Computed values

[r2SCAN] Fe2Be (No. 140): energy of antiparallel relative to parallel spins with identical cell and atomic positions = 192.9 meV per magnetic atom, shift in FM stabilisation energy relative to antiparallel order for each 1% of volume expansion = -0.62 meV per magnetic atom, ratio of local moment magnitudes in the ferromagnetic state to those in the antiferromagnetic state = 1.03, volume change on going from antiparallel to parallel spin order = -0.42 %